Simulation summary

compound & symmetry & system & functional & remark & result \\
\hline
monoclinic Mn2SnS6 & C2/m & - & BEEF-vdW & - & largest spin moment on one atom 3.001 μB \\
tetragonal TiNiCu2 & P4/nmm & (1 0 1) face, 8.8 Å film & EAM (force field) & - & surface energy 1.7 J/m² \\
Sr2AuN & R3m & (11-20) surface, 7.6 Å film & GGA-PBEsol & - & surface energy 0.6 J/m² \\
Y3ZnGa3Ge2 & P-62m & (10-10) surface, 6.1 Å film & GGA-PBEsol & - & surface energy 1.1 J/m² \\
monoclinic Al3In5P8 & C2/m & - & GGA-PBEsol & - & density of states within about 0.4 eV of the Fermi level 0.281 states/eV per atom \\
BaAuSn & - & (11-20) surface slab, about 12 Å thick, with Ge for the outermost Sn & HSE & - & density of states within about 0.2 eV of the Fermi level 0.479 states/eV per atom \\
Cd2Hg2SSe3 & Pm & Te substituting for Se (site 1 of 3), 1 in 12 & r²SCAN & - & calculated gap between filled and empty levels 0.180 eV \\
tetragonal Zr2Si2TeSe & P4mm & - & OFR2 & doubtful & density of states within about 0.4 eV of the Fermi level 0.174 states/eV per atom \\
Hf3Co2Ga4 & P-6 & Sn substituting for Ga (9-fold site), 8.33% Sn & r²SCAN & - & lattice constant a 6.595 Å; lattice constant c 3.818 Å; mean distance from the doped site to its 9 nearest neighbours 2.830 Å; change in volume per atom 2.144 % \\
monoclinic RbCrCl3 & C2/c & substitutional Sb on the Cr site (Sb_Cr) (site 2 of 2), 1 in 8 & r²SCAN & not the ground state & net spin moment of the cell 29 μB; largest spin moment on one atom 3.578 μB \\
triclinic Ni8SnAs2 & P-1 & (0 0 1) face, 6.0 Å film & HSE12s & doubtful: it includes the strain energy of another functional's geometry & surface energy 1.6 J/m² \\
Y2ZrAs3 & I4/mmm & (110) surface, 11.2 Å film & GGA-PBEsol & - & surface energy 0.7 J/m² \\
In4GaP2As3 & C2 & (100) surface, 9.3 Å film & r²SCAN & - & electron affinity 3.6 eV \\
UFe2CSi & Cmcm & (100) surface, 5.5 Å film & GGA-PBEsol & doubtful & work function 4.1 eV \\
cubic SrCa7 & Fm-3m & substitutional K on the Sr site (K_Sr), 1 in 4 & rev-vdW-DF2 & - & density of states within about 0.4 eV of the Fermi level 1.246 states/eV per atom \\
orthorhombic CaCuO2 & Cmmm & - & PBEsol+DMFT & - & largest lasting moment of a d shell in the paramagnet 0.222 μB; largest instantaneous moment of a d shell 0.789 μB; mass enhancement of the quasiparticles 2.002 \\
FePd2O6 & - & Pt substituting for Pd in a sheet, 1 in 8 & MS-B86bl & doubtful & work function 6.9 eV \\
Al & - & (0001) film, about 14 Å thick, with Ag for the outermost Al & HSE & - & work function 4.5 eV \\
triclinic In6AlPSb6 & P1 & neutral missing Sb atom (v_Sb) (site 6 of 6), 28-atom cell, from the pure elements & HSE & doubtful: it includes the strain energy of another functional's geometry & formation energy 2.9 eV \\
monoclinic Ag2In2SeTe3 & C2 & - & PET-OMAD-S+D3(BJ) (machine-learned potential) & - & shear modulus (Hill average) 12.27 GPa; Young's modulus (Hill average) 33.88 GPa; Poisson's ratio (Hill average) 0.381 \\
ZrAu2Ga & Fm-3m & (110) surface, 9.3 Å film & TASK & - & calculated band gap 0.0 eV \\
monoclinic ZrTiSb2 & P2_1 & - & r²SCAN+SOC & - & formation energy -0.6 eV per atom \\
monoclinic WP2 & C2/m & - & HLE17 & - & density of states within about 0.4 eV of the Fermi level 0.341 states/eV per atom \\
rhombohedral IrPd3As8 & R-3 & (0001) face, 10.4 Å film & HISS & - & work function 5.0 eV \\